Simulation summary

[DFT-r2SCAN] stannite CZTS, Sn-site Re, substitution level 1/5: total magnetization of the cell = 1 μ_B, largest single-site spin moment (m_max) = 0.495 μ_B
[DFT-PBEsol] tetragonal AlSb in No. 136, (100) slab, film 11.2 angstroms in thickness: average nearest-neighbor distance = 2.654 angstrom, vertical distance between the film's topmost and bottommost nuclei = 7.840 angstrom, shortest interatomic distance = 2.624 angstrom
[DFT-HSE06] LuCuO2 in R-3m, (11-20) surface, 3.4 Å film: average nearest-neighbor distance = 1.878 angstrom, vertical distance between the film's topmost and bottommost nuclei = 1.948 angstrom, shortest interatomic distance = 1.812 angstrom
[DFT-PBEsol] Ti4GaC2S in P-6m2, Hg substituting for Ga, 1 in 4: DOS within ~0.4 eV of EF = 0.367 states/eV per atom